HSE06 hybrid DFT predicts that monoclinic Ge$_3$Si$_7$C$_2$ (space group Cm) has a DOS within ~0.4 eV of E$_F$ of 0.023 states/eV per atom.

r2SCAN+SOC gives tetragonal Y$_2$TaNbSi$_2$ (space group P-4m2) a DOS within ~0.4 eV of E$_F$ of 0.728 states/eV per atom.

r2SCAN-L predicts that triclinic BiIn$_2$Sb$_3$Te$_9$ (space group P1) has a DOS within ~0.4 eV of E$_F$ of 0.234 states/eV per atom.

HSE06 hybrid DFT predicts that Ta5Cu4Ge4 (space group P-1) has a DOS within ~0.4 eV of E$_F$ of 0.225 states/eV per atom.